First-principles data

Calculations on an Si atom occupying an Ni site in amorphous Ni<sub>50</sub>Zr<sub>50</sub> (site-averaged) with DFT (r2SCAN) (remark: not checked against measurements; a learned potential made the glass; only 2 sites gave a value; sites were chosen for an easy hop of the host's atom) yield a binding energy to a neighbouring Ni vacancy (positive if they attract) of 0.07 eV and a barrier to hop into a neighbouring Ni vacancy of 0.71 eV.

With PBEsol on r2SCAN geometries, we obtain for Bi on Ni's site in amorphous Ni60Nb40 (mean over sites) (remark: not checked against measurements; a learned potential made the glass; only 1 site gave a value; sites were chosen for an easy hop of the host's atom) a binding energy to a neighbouring Ni vacancy (positive if they attract) of 0.49 eV and a barrier to hop into a neighbouring Ni vacancy of 0.17 eV.

Calculations on an Y atom occupying an Ni site in amorphous Ni<sub>50</sub>Zr<sub>50</sub> (site-averaged) with DFT (r2SCAN) (remark: not checked against measurements; a learned potential made the glass; only 1 site gave a value; sites were chosen for an easy hop of the host's atom) yield a binding energy to a neighbouring Ni vacancy (positive if they attract) of 0.20 eV and a barrier to hop into a neighbouring Ni vacancy of 0.17 eV.